Computed values

formula; symmetry; method; remark; result
Y2Pd2Pt4P; I4/mmm; r2SCAN; -; "free-carrier plasma frequency 4.49 eV; √⟨v_F²⟩ 5.83 ×10⁵ m/s; ρλ 15.2 ×10⁻¹⁶ Ω m²; smallest principal plasma frequency 2.81 eV; largest intraband plasma frequency 5.13 eV; ρ0λ along the best axis 11.5 ×10⁻¹⁶ Ω m²"
Mn3Gd2Sb4S12; P-1; r2SCAN; -; average gadolinium spin moment with its induced spin polarisation included 7 μB
Sn2Pr2O7 pyrochlore; -; r2SCAN; 4f levels left out; "band gap pressure coefficient 47.7 meV/GPa; theoretical band gap volume deformation potential -8.51 eV; theoretical slope of the minimum direct gap vs. ln(V/V0) -8.51 eV; hydrostatic bulk modulus 178 GPa"
cobalt platinum iridium oxide CoPtIrO6; P-31c; r²SCAN+U; -; Fermi-level density of states g(EF) in the presence of SOC 0.21 per eV per atom